Calculated properties

| Crystal | Space group | System | Theory | Remark | Result |
|---|---|---|---|---|---|
| MoP | P-6m2, no. 187 | unsupported (0001) film with a thickness of 3.98 nm, made, 25 atomic planes, both outermost planes Mo, [1-100] transport at 300 K | r²SCAN | not checked against measurements | ballistic conductance per unit width at E − EF = -0.2 eV 29.2 G₀/nm; ballistic conductance per unit width at E − EF = -0.1 eV 29.9 G₀/nm; ballistic conductance per unit width at E − EF = +0.1 eV 28.0 G₀/nm; ballistic conductance per unit width at E − EF = +0.2 eV 27.6 G₀/nm |
| TaAs | I4₁md, no. 109 | unsupported (100) film with a thickness of 1.21 nm, made, 7-layer slab at 300 K, current in the [001] direction | r²SCAN | not checked against measurements; magnetic here, unlike the bulk, perhaps spuriously; functionals differ widely on its moments | ballistic conductance per unit width at E − EF = -0.2 eV 2.19 G₀/nm; ballistic conductance per unit width at E − EF = -0.1 eV 2.37 G₀/nm; ballistic conductance per unit width at E − EF = +0.1 eV 0.965 G₀/nm; ballistic conductance per unit width at E − EF = +0.2 eV 1.35 G₀/nm |
| Au | Fm-3m, no. 225 | unsupported (111) film with a thickness of 0.71 nm, made, 3-layer slab at 300 K, current in the [1-21] direction | r²SCAN | not checked against measurements | ballistic conductance per unit width at E − EF = -0.2 eV 7.60 G₀/nm; ballistic conductance per unit width at E − EF = -0.1 eV 8.09 G₀/nm; ballistic conductance per unit width at E − EF = +0.1 eV 8.40 G₀/nm; ballistic conductance per unit width at E − EF = +0.2 eV 8.33 G₀/nm |
| Cu | Fm-3m, no. 225 | unsupported (111) film with a thickness of 1.86 nm, made, 9 layers of atoms, upper face decorated with ordered nitrogen adatoms (9 nm⁻²), J ∥ [1-21], T = 300 K | RPBE on rescaled r²SCAN geometries | not checked against measurements | ballistic conductance per unit width at E − EF = -0.2 eV 21.2 G₀/nm; ballistic conductance per unit width at E − EF = -0.1 eV 21.4 G₀/nm; ballistic conductance per unit width at E − EF = +0.1 eV 19.9 G₀/nm; ballistic conductance per unit width at E − EF = +0.2 eV 18.4 G₀/nm |
| AlRu | Pm-3m, no. 221 | unsupported (100) film with a thickness of 0.75 nm, made, 5 atomic planes, both outermost planes Al, [011] transport at 300 K | r²SCAN | not checked against measurements | ballistic conductance per unit width at E − EF = -0.2 eV 5.61 G₀/nm; ballistic conductance per unit width at E − EF = -0.1 eV 4.89 G₀/nm; ballistic conductance per unit width at E − EF = +0.1 eV 4.33 G₀/nm; ballistic conductance per unit width at E − EF = +0.2 eV 4.13 G₀/nm |
| Os | P6₃/mmc, no. 194 | unsupported (0001) film with a thickness of 3.02 nm, made, 14-layer slab at 300 K, current in the [11-20] direction | PBEsol on rescaled r²SCAN geometries | not checked against measurements | ballistic conductance per unit width at E − EF = -0.2 eV 49.3 G₀/nm; ballistic conductance per unit width at E − EF = -0.1 eV 47.8 G₀/nm; ballistic conductance per unit width at E − EF = +0.1 eV 49.1 G₀/nm; ballistic conductance per unit width at E − EF = +0.2 eV 50.5 G₀/nm |
| Co | P63/mmc | free-standing 0.49 nm thick (11-20) film, 4 atomic layers, 300 K, current along [1-100] | r²SCAN on rescaled PBEsol geometries | not checked against measurements | ballistic conductance per unit width G/W 6.84 G₀/nm; Sharvin conductance per unit cross section GSh/A 1.07 ×10¹⁵ S/m²; conductance per unit cross section relative to bulk in the ballistic limit 1.04; conductivity normalised by its bulk value at the same constant τ 1.09; majority-spin fraction of the ballistic conductance 58 % |
| Ir | Fm-3m, no. 225 | unsupported (111) film with a thickness of 3.11 nm, made, 14-layer slab at 300 K, current in the [1-21] direction | PBEsol on rescaled r²SCAN geometries | not checked against measurements | ballistic conductance per unit width at E − EF = -0.2 eV 68.5 G₀/nm; ballistic conductance per unit width at E − EF = -0.1 eV 68.3 G₀/nm; ballistic conductance per unit width at E − EF = +0.1 eV 67.7 G₀/nm; ballistic conductance per unit width at E − EF = +0.2 eV 66.3 G₀/nm |
| AlIr | Pm-3m, no. 221 | unsupported (110) film with a thickness of 0.85 nm, made, 4-layer slab at 300 K, current in the [1-10] direction | PBEsol + non-self-consistent spin-orbit coupling on rescaled r²SCAN geometries | not checked against measurements | ballistic conductance per unit width at E − EF = -0.2 eV 5.67 G₀/nm; ballistic conductance per unit width at E − EF = -0.1 eV 5.16 G₀/nm; ballistic conductance per unit width at E − EF = +0.1 eV 4.46 G₀/nm; ballistic conductance per unit width at E − EF = +0.2 eV 4.23 G₀/nm |
| Nb | Im-3m, no. 229 | unsupported (111) film with a thickness of 0.67 nm, made, 7-layer slab at 300 K, current in the [1-21] direction | PBEsol + non-self-consistent spin-orbit coupling on rescaled r²SCAN geometries | not checked against measurements; functionals differ widely on its moments | ballistic conductance per unit width at E − EF = -0.2 eV 7.15 G₀/nm; ballistic conductance per unit width at E − EF = -0.1 eV 5.49 G₀/nm; ballistic conductance per unit width at E − EF = +0.1 eV 6.27 G₀/nm; ballistic conductance per unit width at E − EF = +0.2 eV 6.30 G₀/nm |
| Ru | P6₃/mmc, no. 194 | unsupported (10-10) film with a thickness of 0.7 nm, made, 6-layer slab, Ru-terminated on both sides with an as-cut outer interlayer spacing of 0.78 Å, ordered N adlayer on the top surface at 8.7 atoms/nm², transport along [0001] at 300 K | RPBE on rescaled r²SCAN geometries | not checked against measurements; functionals differ widely on its moments | ballistic conductance per unit width at E − EF = -0.2 eV 5.03 G₀/nm; ballistic conductance per unit width at E − EF = -0.1 eV 6.21 G₀/nm; ballistic conductance per unit width at E − EF = +0.1 eV 6.89 G₀/nm; ballistic conductance per unit width at E − EF = +0.2 eV 7.38 G₀/nm |
| W | Im-3m | free-standing 0.67 nm thick (110) film, 3 atomic layers, with 7 Cl atoms/nm² adsorbed in an ordered layer on the top face, 300 K, current along [001] | PBEsol + non-self-consistent spin-orbit coupling on rescaled r²SCAN geometries | not checked against measurements; the adsorbed atoms are so close that they probably repel and overlap | ballistic conductance per unit width G/W 7.36 G₀/nm; Sharvin conductance per unit cross section GSh/A 0.852 ×10¹⁵ S/m²; conductance per unit cross section relative to bulk in the ballistic limit 0.957; conductivity normalised by its bulk value at the same constant τ 0.587; ballistic conductance normalised by that of the bare film for the same transport direction 0.649 |
| Ag | Fm-3m, no. 225 | unsupported (111) film with a thickness of 0.47 nm, made, 2-layer slab at 300 K, current in the [10-1] direction | RPBE on rescaled r²SCAN geometries | not checked against measurements | ballistic conductance per unit width at E − EF = -0.2 eV 5.48 G₀/nm; ballistic conductance per unit width at E − EF = -0.1 eV 5.67 G₀/nm; ballistic conductance per unit width at E − EF = +0.1 eV 5.87 G₀/nm; ballistic conductance per unit width at E − EF = +0.2 eV 5.80 G₀/nm |
| Rh | Fm-3m, no. 225 | unsupported (100) film with a thickness of 1.14 nm, made, 6 layers of atoms, upper face decorated with ordered hydrogen adatoms (6.9 nm⁻²), J ∥ [001], T = 300 K | RPBE on rescaled r²SCAN geometries | not checked against measurements | ballistic conductance per unit width G/W 21.6 G₀/nm; Sharvin conductance per unit cross section GSh/A 1.45 ×10¹⁵ S/m²; conductance per unit cross section relative to bulk in the ballistic limit 0.622; conductivity normalised by its bulk value at the same constant τ 0.415; ballistic conductance normalised by that of the bare film for the same transport direction 0.787 |
| CoSi | P213 | free-standing 0.22 nm thick (100) film, 4 atomic layers, both faces Co/Si-terminated and cut 0.87 Å above the next Co/Si layer, 300 K, current along the less conductive in-plane <100> axis | RPBE on rescaled r²SCAN geometries | not checked against measurements; the relaxation wasn't fully converged; functionals differ widely on its moments | ballistic conductance per unit width at E − EF = -0.2 eV 3.05 G₀/nm; ballistic conductance per unit width at E − EF = -0.1 eV 2.42 G₀/nm; ballistic conductance per unit width at E − EF = +0.1 eV 3.62 G₀/nm; ballistic conductance per unit width at E − EF = +0.2 eV 3.14 G₀/nm |
| Mo | Im-3m, no. 229 | unsupported (111) film with a thickness of 1.18 nm, made, 13-layer slab at 300 K, current in the [10-1] direction | PBEsol on rescaled r²SCAN geometries | not checked against measurements | ballistic conductance per unit width at E − EF = -0.2 eV 10.2 G₀/nm; ballistic conductance per unit width at E − EF = -0.1 eV 9.46 G₀/nm; ballistic conductance per unit width at E − EF = +0.1 eV 6.90 G₀/nm; ballistic conductance per unit width at E − EF = +0.2 eV 8.27 G₀/nm |
| ScAl₃ | Pm-3m, no. 221 | unsupported (111) film with a thickness of 1.18 nm, made, 5 layers of atoms, upper face decorated with ordered chlorine adatoms (3.5 nm⁻²), J ∥ [1-21], T = 300 K | RPBE on rescaled r²SCAN geometries | not checked against measurements | ballistic conductance per unit width G/W 4.13 G₀/nm; Sharvin conductance per unit cross section GSh/A 0.268 ×10¹⁵ S/m²; conductance per unit cross section relative to bulk in the ballistic limit 0.482; conductivity normalised by its bulk value at the same constant τ 0.181; ballistic conductance normalised by that of the bare film for the same transport direction 0.786 |
| MoSi₂ | I4/mmm, no. 139 | unsupported (110) film with a thickness of 1.13 nm, made, 5 layers of atoms, upper face decorated with ordered hydrogen adatoms (5.6 nm⁻²), J ∥ [1-10], T = 300 K | r²SCAN | not checked against measurements | ballistic conductance per unit width G/W 4.11 G₀/nm; Sharvin conductance per unit cross section GSh/A 0.281 ×10¹⁵ S/m²; conductance per unit cross section relative to bulk in the ballistic limit 2.50; conductivity normalised by its bulk value at the same constant τ 2.15; ballistic conductance normalised by that of the bare film for the same transport direction 0.735 |
| TaN | P-6m2, no. 187 | unsupported (0001) film with a thickness of 1.01 nm, made, 7 atomic planes, both outermost planes Ta, [11-20] transport at 300 K | r²SCAN | not checked against measurements; magnetic here, unlike the bulk, perhaps spuriously; functionals differ widely on its moments; another spin state competes | ballistic conductance per unit width at E − EF = -0.2 eV 9.01 G₀/nm; ballistic conductance per unit width at E − EF = -0.1 eV 7.59 G₀/nm; ballistic conductance per unit width at E − EF = +0.1 eV 5.74 G₀/nm; ballistic conductance per unit width at E − EF = +0.2 eV 5.06 G₀/nm |
| ZrN | Fm-3m, no. 225 | unsupported (100) film with a thickness of 1.83 nm, made, 8-layer slab at 300 K, current in the [011] direction | PBEsol on rescaled r²SCAN geometries | not checked against measurements | ballistic conductance per unit width G/W 24.3 G₀/nm; Sharvin conductance per unit cross section GSh/A 1.03 ×10¹⁵ S/m²; conductance per unit cross section relative to bulk in the ballistic limit 0.904; conductivity normalised by its bulk value at the same constant τ 0.831 |
| CoSi₂ | Fm-3m, no. 225 | unsupported (111) film with a thickness of 0.61 nm, made, 6 atomic layers, Si termination top and bottom, bulk-truncated d12(Si–Co) = 0.77 Å, ordered Cl adatoms (8.2 nm⁻²) on the top face only, 300 K, I ∥ [1-21] | RPBE on rescaled r²SCAN geometries | not checked against measurements | ballistic conductance per unit width at E − EF = -0.2 eV 5.44 G₀/nm; ballistic conductance per unit width at E − EF = -0.1 eV 4.88 G₀/nm; ballistic conductance per unit width at E − EF = +0.1 eV 3.58 G₀/nm; ballistic conductance per unit width at E − EF = +0.2 eV 3.38 G₀/nm |
| PtSi | Pnma, no. 62 | unsupported (010) film with a thickness of 1.08 nm, made, 6-layer slab at 300 K, current in the [100] direction | r²SCAN | not checked against measurements | ballistic conductance per unit width G/W 5.78 G₀/nm; Sharvin conductance per unit cross section GSh/A 0.413 ×10¹⁵ S/m²; conductance per unit cross section relative to bulk in the ballistic limit 0.905; conductivity normalised by its bulk value at the same constant τ 0.563 |
| TiSi₂ | Fddd, no. 70 | unsupported (001) film with a thickness of 0.64 nm, made, lattice parameters ordered a < b < c, thickness 3 atomic layers, top face covered with an ordered layer of adsorbed fluorine at 5.1 atoms/nm², [100] transport at 300 K | r²SCAN | not checked against measurements; magnetic here, unlike the bulk, perhaps spuriously; functionals differ widely on its moments | ballistic conductance per unit width at E − EF = -0.2 eV 2.92 G₀/nm; ballistic conductance per unit width at E − EF = -0.1 eV 2.61 G₀/nm; ballistic conductance per unit width at E − EF = +0.1 eV 4.09 G₀/nm; ballistic conductance per unit width at E − EF = +0.2 eV 4.64 G₀/nm |
| CoAl | Pm-3m | free-standing 1.27 nm thick (100) film, 9 atomic layers, both faces Al-terminated, 300 K, current along [010] | RPBE on rescaled PBEsol geometries | not checked against measurements | ballistic conductance per unit width at E − EF = -0.2 eV 9.93 G₀/nm; ballistic conductance per unit width at E − EF = -0.1 eV 9.66 G₀/nm; ballistic conductance per unit width at E − EF = +0.1 eV 10.9 G₀/nm; ballistic conductance per unit width at E − EF = +0.2 eV 13.1 G₀/nm |
| NiSi | Pnma, no. 62 | unsupported (001) film with a thickness of 1.67 nm, made, [010] transport at 300 K, 24 atomic layers, two Si-terminated surfaces with an as-cut outer Si–Ni interlayer distance of 0.59 Å | r²SCAN | not checked against measurements; a slightly lower magnetic state may exist | ballistic conductance per unit width at E − EF = -0.2 eV 10.2 G₀/nm; ballistic conductance per unit width at E − EF = -0.1 eV 10.3 G₀/nm; ballistic conductance per unit width at E − EF = +0.1 eV 11.5 G₀/nm; ballistic conductance per unit width at E − EF = +0.2 eV 11.2 G₀/nm |
| AlNi | Pm-3m, no. 221 | unsupported (110) film with a thickness of 2.23 nm, made, 11-layer slab at 300 K, current in the [001] direction | RPBE on rescaled r²SCAN geometries | not checked against measurements | ballistic conductance per unit width G/W 26.8 G₀/nm; Sharvin conductance per unit cross section GSh/A 0.917 ×10¹⁵ S/m²; conductance per unit cross section relative to bulk in the ballistic limit 0.950; conductivity normalised by its bulk value at the same constant τ 0.807 |
| RuSi | Pm-3m, no. 221 | unsupported (110) film with a thickness of 0.41 nm, made, 2-layer slab at 300 K, current in the [1-10] direction | r²SCAN | not checked against measurements | ballistic conductance per unit width at E − EF = -0.2 eV 5.71 G₀/nm; ballistic conductance per unit width at E − EF = -0.1 eV 5.49 G₀/nm; ballistic conductance per unit width at E − EF = +0.1 eV 5.31 G₀/nm; ballistic conductance per unit width at E − EF = +0.2 eV 5.27 G₀/nm |
| Al₂Cu | I4/mcm, no. 140 | unsupported (100) film with a thickness of 1.7 nm, made, atomic layers: 17, termination: Al on both faces, as-cut spacing to next Al layer: 1.09 Å, temperature: 300 K, transport direction: [001] | PBEsol on rescaled r²SCAN geometries | not checked against measurements | ballistic conductance per unit width at E − EF = -0.2 eV 18.5 G₀/nm; ballistic conductance per unit width at E − EF = -0.1 eV 19.2 G₀/nm; ballistic conductance per unit width at E − EF = +0.1 eV 20.7 G₀/nm; ballistic conductance per unit width at E − EF = +0.2 eV 20.6 G₀/nm |
| AlPt | P2₁3, no. 198 | unsupported (111) film with a thickness of 0.56 nm, made, 8 atomic layers thick, inequivalent surfaces, Pt termination on top, cleaved 0.87 Å above the next Al plane, current in the [1-21] direction at 300 K | PBEsol on rescaled r²SCAN geometries | not checked against measurements | ballistic conductance per unit width G/W 3.26 G₀/nm; Sharvin conductance per unit cross section GSh/A 0.449 ×10¹⁵ S/m²; conductance per unit cross section relative to bulk in the ballistic limit 2.17; conductivity normalised by its bulk value at the same constant τ 1.67 |
| IrSi | Pnma, no. 62 | unsupported (100) film with a thickness of 1.11 nm, made, [001] transport at 300 K, 12 atomic layers, two Si-terminated surfaces with an as-cut outer Si–Ir interlayer distance of 1.00 Å | PBEsol on rescaled r²SCAN geometries | not checked against measurements | ballistic conductance per unit width G/W 7.69 G₀/nm; Sharvin conductance per unit cross section GSh/A 0.539 ×10¹⁵ S/m²; conductance per unit cross section relative to bulk in the ballistic limit 1.63; conductivity normalised by its bulk value at the same constant τ 1.62 |
| Pt | Fm-3m, no. 225 | unsupported (111) film with a thickness of 0.45 nm, made, 2-layer slab at 300 K, current in the [10-1] direction | r²SCAN on rescaled PBEsol geometries | not checked against measurements | ballistic conductance per unit width at E − EF = -0.2 eV 11.7 G₀/nm; ballistic conductance per unit width at E − EF = -0.1 eV 12.3 G₀/nm; ballistic conductance per unit width at E − EF = +0.1 eV 11.8 G₀/nm; ballistic conductance per unit width at E − EF = +0.2 eV 9.48 G₀/nm |
| AlRh | Pm-3m, no. 221 | unsupported (110) film with a thickness of 0.63 nm, made, 3 layers of atoms, upper face decorated with ordered chlorine adatoms (8 nm⁻²), J ∥ [1-10], T = 300 K | PBEsol on rescaled r²SCAN geometries | not checked against measurements; the adsorbed atoms are so close that they probably repel and overlap | ballistic conductance per unit width G/W 3.15 G₀/nm; Sharvin conductance per unit cross section GSh/A 0.388 ×10¹⁵ S/m²; conductance per unit cross section relative to bulk in the ballistic limit 0.917; conductivity normalised by its bulk value at the same constant τ 0.437; ballistic conductance normalised by that of the bare film for the same transport direction 0.577 |